{"formula": "Si3H8* → SiH3SiH2* + SiH3* on Si-terminated CoSi2(111) with 1.8 PF3 nm⁻² preadsorbed", "case": "in-plane cell area 1.12 nm²", "xc": "rev-vdW-DF2", "remark": "not checked against measurements; an adsorbed state may be short-lived", "reaction energy (each species adsorbed separately) [eV]": -1.25}
{"formula": "anatase TiO2 supercell of 16 formula units with 2 Ti replaced by In and 1 O vacancy", "case": "configuration: lowest-energy found, stress: none, space group: Pm", "xc": "r²SCAN+rVV10", "remark": "not checked against measurements", "shortest lattice constant [Å]": 3.780, "middle lattice constant [Å]": 3.781, "longest lattice constant [Å]": 9.844, "volume per formula unit [Å³]": 35.18, "largest displacement from an ideal site [Å]": 0.62}
{"formula": "cubic diamond (C)", "case": "Mg_C defect, neutral charge state, spin moment 2 μ_B, defect density 1×10²⁰ cm⁻³", "xc": "HSE06 (partly with r²SCAN force constants) + T-matrix and Boltzmann transport", "remark": "the same calculation in r2SCAN missed its lab check; leaves out scattering by the defect's spin or reorientation; rough, as its spin state depends on the k-points; rough, as a distortion around the defect is nearly unstable", "mean phonon-defect scattering rate from the force-constant change alone (4 THz) [ns⁻¹]": 940, "mean phonon-defect scattering rate from the force-constant change alone (6 THz) [ns⁻¹]": 48, "mean phonon-defect scattering rate from the force-constant change alone (8 THz) [ns⁻¹]": 64, "mean phonon-defect scattering rate from the force-constant change alone (12 THz) [ns⁻¹]": 390, "mean phonon-defect scattering rate from the force-constant change alone (16 THz) [ns⁻¹]": 250, "mean phonon-defect scattering rate from the force-constant change alone (24 THz) [ns⁻¹]": 170}
{"formula": "wurtzite ZnO", "sg": "P6_3mc", "case": "Mn_Zn defect, charge 0, spin 5/2, about C3v symmetry, nucleus: O with 3 Zn at 1.96 to 1.97 Å and 1 Mn at 2.04 Å, 2.04 Å from the atom with the most spin", "xc": "HSE06", "principal ¹⁷O hyperfine value (smallest in size) [MHz]": -6.01, "principal ¹⁷O hyperfine value (middle in size) [MHz]": -6.01, "principal ¹⁷O hyperfine value (largest in size) [MHz]": -7.86, "core-polarization part of the isotropic ¹⁷O hyperfine coupling [MHz]": 1.22}
{"formula": "monoclinic HfO2", "case": "Hg_Hf defect, charge -3, spin 1/2, about C1 symmetry, nucleus: O with 2 Hf at 1.93 to 2.02 Å and 1 Hg at 2.31 Å, 2.31 Å from the atom with the most spin", "xc": "PBEsol on HSE06 geometries", "remark": "this charge is never the stable one", "isotropic ¹⁷O hyperfine coupling a [MHz]": -68.8, "axial ¹⁷O hyperfine coupling b (A∥ = a + 2b) [MHz]": -6.24, "quadrupole coupling eQVzz/h of ¹⁷O [MHz]": -1.03, "net spin on the atom (in its Voronoi cell) [electrons]": 0.056}
{"formula": "diamond cubic Si", "case": "Te_Si-C_Si associate, charge +1, spin 1/2, about C3v symmetry, nucleus: Te with 3 Si at 2.58 Å, part of the defect, 2.97 Å from the atom with the most spin", "xc": "r²SCAN on HSE06 geometries", "remark": "sensitive to the k-mesh", "net spin on the atom (in its Voronoi cell) [electrons]": 0.050}
{"formula": "Al3Sc", "sg": "Pm-3m", "case": "Ga randomly substituted for Al, concentration 33% on the aluminum sublattice, 25.0 per 100 sites overall", "xc": "r²SCAN on PBEsol geometries", "density of states at the Fermi level [states/(eV atom)]": 0.32}
{"formula": "TaN", "sg": "P-6m2", "case": "Y_Ta defect, chemical potentials bounded by the elemental phases or spontaneous vacancy formation, competing compounds not considered", "xc": "optB86b-vdW on r²SCAN geometries", "remark": "not checked against measurements", "solution energy (Ta-rich, Y from bulk Y) [eV]": 1.42, "solution energy (N-rich, Y from bulk Y) [eV]": -1.24}
{"formula": "gas-phase reaction Ru(CO)4(PEt3) → Ru(CO)4 + PEt3", "xc": "a collision-limit estimate on PBE0-D3(BJ)", "remark": "not checked against measurements", "log10 of an upper bound on the high-pressure rate constant in s⁻¹ (200 °C)": -2.7, "log10 of an upper bound on the high-pressure rate constant in s⁻¹ (300 °C)": 1.2}
{"formula": "W on Ga's site with added H near the interface of amorphous Al2O3 on β-Ga2O3(-201)", "case": "2.3 Å into the β-Ga2O3 from interface 1", "xc": "HISS", "remark": "one site in one model; not checked against measurements", "binding energy (positive if bound) relative to a free H atom (charge 0 before and after) [eV]": 1.01, "binding energy (positive if bound) relative to a free H atom (Fermi level at the CBM of β-Ga2O3) [eV]": 1.01}
{"formula": "(2×1)-reconstructed Si0.5Ge0.5(100) surface with each dimer atom capped by a single H", "case": "band of the antisymmetric C-H stretch of CH3 bonded to N (mixed with the antisymmetric C-H stretch of CH3 bonded to C; the higher in wavenumber of 2 such; one mode per cell) at the reacting site after the step Si-H* + Hf(NEtMe)4 → Si-Hf(NEtMe)3* + HNEtMe, in-plane cell area of 1.2 nm²", "xc": "r²SCAN+rVV10", "remark": "not checked against measurements; one random arrangement of the alloy; the product may have lower forms", "infrared intensity (per cell, field normal to the surface) [km/mol]": 0.7}
{"formula": "the second transition state in the aqueous oxidation of the Si-Si bond of Si(SiH3)2F-SiH3 (a cluster model of silicon) by H2SO5", "case": "3 further explicit waters, etchant at 1 mol/L, its parts already together, multistep oxidation; at this point: Si-O forms, Si-Si breaks, O-O breaks and H transfer", "xc": "ωB97M-V/SMD//B3LYP-D4", "Si-Si Wiberg bond order (bond to the leaving group)": 0.77, "intrinsic atomic orbital charge on the central Si [e]": 0.70, "intrinsic atomic orbital charge on the leaving Si [e]": 0.38}
{"formula": "the gas-phase oxidative addition Rh(EtCp) + Cl2 → Rh(EtCp)Cl2", "xc": "CCSD(T)//ωB97X-D3(BJ)", "remark": "the same calculation in ωB97M-V missed its lab check on transition metals' reaction enthalpies", "reaction enthalpy at 298 K [kJ/mol]": -482.3}
{"formula": "short-circuited Ir(001)/KNbO3(001)/Ir(001) capacitor with a tetragonal P4mm film", "case": "film of 16 cation layers, bottom termination NbO2, top termination KO, face-centred cubic Ir electrodes matched to the film lattice, ideal abrupt interfaces, single-domain, P directed away from the bottom interface", "xc": "RPBE on r²SCAN+rVV10 geometries", "remark": "not checked against measurements; sensitive to the k-mesh; a band edge is near the Fermi level in r2SCAN+rVV10, so carriers may spill into the film", "out-of-plane electric field in the film (negative if it opposes the polarization) [MV/cm]": -0.8}
{"formula": "Mo_Ga-doped α-Ga2O3 (R-3c) at 6.25% Ga-site occupancy (2.6×10^21 cm^-3)", "case": "periodically repeated neutral dopants, lattice constants fixed at the undoped r2SCAN values, no SOC", "xc": "TASK on r²SCAN geometries", "remark": "not checked against measurements", "share of the conduction band edge on Mo [%]": 1.0, "spin splitting of the conduction band edge (minority minus majority) [eV]": 0.080}
{"formula": "TiSi2", "sg": "Cmcm", "case": "vacancy-mediated Ir diffusion, substituting for Si, with an Si vacancy partner, cell setting a < c < b", "xc": "r2SCAN", "Bader charge of Ir (at the transition state) [e]": -1.22, "magnetic moment of Ir (at the transition state) [μB]": 0, "relaxation volume (at the transition state) [Å³]": -4.2, "shortest Ir-Si distance (at the transition state) [Å]": 2.56, "shortest Ir-Ti distance (at the transition state) [Å]": 2.59}
{"formula": "an O vacancy with added 2 F near the interface of SiO2 on Si0.75Ge0.25(001) strained to Si", "case": "1.8 Å into the amorphous SiO2 from interface 1", "xc": "HSE06", "remark": "one site in one model; shallow levels aren't counted; its depth differs with its charge", "stable charge across the gap of Si0.75Ge0.25 [e]": 0.00}
{"formula": "F-doped (10-13)[1-210] symmetric tilt GB in hcp Ru", "case": "one impurity atom per 0.67 nm²", "xc": "RPBE", "remark": "only its sign in r2SCAN was checked against measurements", "Rice-Wang change in the work of separation per solute atom (negative if embrittling) (solute left where the cleavage finds it) [eV]": -3.20}
{"formula": "NiCl2(10-14) with a single extra NiCl2 formula unit", "case": "added Ni atom (originally bonded to 4 Cl) carrying 2 Br (the surface has 2 Cl fewer), surface area of 1.44 nm² per cell", "xc": "r²SCAN+rVV10", "Bader charge of the Ni atom [e]": 0.99, "total Bader charge of the ligands [e]": -0.92, "outward displacement of the Ni atom [Å]": 0.36, "length of the Ni atom's shortest bond to the surface [Å]": 2.18, "number of the Ni atom's remaining bonds to the surface": 2}
{"formula": "amorphous InGaZnO4 with a surface OH density of 6.9 nm⁻²", "case": "O atom (in Cl2HOTi; bonded to H and Ti, and to Ga of the surface) of the adsorbed product of the step O-TiCl3* + H2O → O-TiCl2(OH)* + HCl (earlier: TiCl4 binds at O-H and loses Cl as HCl), θ = 0.86 nm⁻²", "xc": "HSE06 ΔSCF on r²SCAN+rVV10 geometries", "remark": "not checked against measurements; one small patch, and a learned potential made the glass; the surface is metastable, as it has a lower form; the product may have lower forms", "core-level O 1s binding-energy shift (relative to O bonded to 2 H in gaseous H2O) [eV]": -2.54}
{"formula": "reaction Ir(C2H4)2(acac)* → Ir(C2H4)(acac)* + C2H4* on Ir(211) precovered with 7.7 O per nm²", "case": "1.82 nm² cell, acac: acetylacetonate", "xc": "RPBE//rev-vdW-DF2", "remark": "DFT didn't follow the whole path; the clean surface's value is doubtful; it binds differently on the clean surface", "energy of the transition state less that on the clean surface, both relative to the gas [eV]": 1.75}
{"formula": "1st TS of Sn-O scission in SnO2 wet etching (etchant HCl, water solvent, cluster model Sn(OH)2F-OSn(OH)3)", "case": "3 further explicit waters, etchant at 1 mol/L, its parts already together, a path on which the metal first binds the new group; at this point: Sn-Cl forms", "xc": "B3LYP-D4/C-PCM", "Sn-O distance (bond to the leaving group) [Å]": 2.133, "magnitude of the imaginary frequency [cm-1]": 86, "Sn-Cl distance (forming bond) [Å]": 3.237, "angle between the forming bond and the bond to the leaving group [degrees]": 71}
{"formula": "In-Ga-Zn oxide (amorphous, 1:3:6 metal atomic ratio)", "case": "Ga atom (bonded to 4 O; 3.79 Å from the defect) at interstitial H (charge -1; as a hydroxyl; nearest metals Zn at 2.3 Å, Zn at 2.4 Å, Ga at 2.6 Å, Zn at 2.6 Å and In at 3.0 Å)", "xc": "LAK on r²SCAN geometries", "remark": "such values missed their lab check; a learned potential made the glass; metals trap two of the electrons, and in HSE06 such forms are almost never as stable as charge +1; includes a lasting rearrangement of the glass", "quadrupole coupling C_Q of ⁷¹Ga [MHz]": 19.4}
{"formula": "In-Ga-Zn oxide (amorphous, 1:2:1 metal atomic ratio)", "case": "In atom (bonded to 4 O; to 6 O without the defect; 3.82 Å from the defect) at an O vacancy holding one H (charge -1; as H on metal; the missing O was bonded to 1 In and 2 Ga; nearest metals Ga at 1.9 Å, Ga at 1.9 Å, Zn at 3.0 Å, Ga at 3.1 Å and Ga at 3.2 Å)", "xc": "r2SCAN", "remark": "such values missed their lab check, which had only other elements; a learned potential made the glass; it may ionize in a larger cell; metals trap two of the electrons, and in HSE06 such forms are almost never as stable as charge +1; includes a lasting rearrangement of the glass", "quadrupole coupling C_Q of ¹¹⁵In [MHz]": 231, "field-gradient asymmetry η": 0.30}